Simulation summary

| formula | space group | case | theory | remark | result |
|---|---|---|---|---|---|
| Cu₄Sr₂AsSb₃ | P-4m2, #115 | neutral vacancy on the copper sublattice (site 3 of 3), 30-atom cell | r2SCAN | - | mean outward NN displacement Δr around the defect -0.028 Å; maximum atomic displacement in the host lattice 0.174 Å |
| Co₂Ir (001) surface | C2/m, #12 | 11.6 Å film | r2SCAN | - | density of states within about 0.2 eV of the Fermi energy 0.875 states/eV per atom; spin polarisation in the vicinity of the Fermi level -50.67 %; maximum local spin moment 2.012 μ_B |
| Nb₉Zr₂ | C2/m, #12 | - | MACE-MPA-0 (machine-learned potential) | - | enthalpy of formation 0.03 eV/atom |
| NiHfSi | R-3m, #166 | substitutional zirconium impurity at the hafnium site (10-fold site), 25% Zr | HSE06 | doubtful | lattice parameter c 40.48 Å |